DFT results

Formula	Symmetry	Theory	Lowest zone-center optical phonon frequency (negative if imaginary) [cm⁻¹]
WO3	Pm-3m	DFT (PBE)	-283.6